Computed values

When BaPaNi2P2 (P-3m1) is calculated with r²SCAN, the volume is 19.3 Å³/atom.

We ran r2SCAN+rVV10 on tetragonal KNa(BH4)2 (P-4m2) and found that its volume is 11.7 Å³/atom.

We ran GGA-PBEsol on tetragonal CaPtSi (I41md) and found that its volume is 20.4 Å³/atom.

When CsCl-type RhBe is calculated with r²SCAN, the volume is 10.6 Å³/atom.

When Rb4BaSrAg2 (R3m) is calculated with r2SCAN+rVV10, the volume is 62.1 Å³/atom.

We ran r2SCAN+rVV10 on Na3Ba3Bi2Sb (P-62m) and found that its volume is 36.0 Å³/atom.

We ran r2SCAN+rVV10 on cubic Tl4CdBr6 (Im-3m) and found that its volume is 36.4 Å³/atom.

We ran r2SCAN+rVV10 on tetragonal Sr2CdN2 (I4/mmm) and found that its volume is 20.1 Å³/atom.